First-principles data

[r²SCAN] V_O defect in the vicinity of the interface between Al2O3 and the As-terminated (001) surface of In0.5Ga0.5As, 4.6 Å into the amorphous Al2O3 from interface 2, the lower As-terminated (001) face of In0.5Ga0.5As against Al2O3, at a site bonded to 3 Al (remark: one site in one model; shallow levels aren't counted): charge state with the lowest formation energy at every Fermi level in the In0.5Ga0.5As gap = 0.00 e